Simulation summary

| formula | symmetry | theory | bulk modulus [GPa] |
|---|---|---|---|
| FeMnSi₂ | P2₁, monoclinic | r²SCAN | 201 |
| AlInMgS₄ | Imma, orthorhombic | r2SCAN+rVV10 | 83 |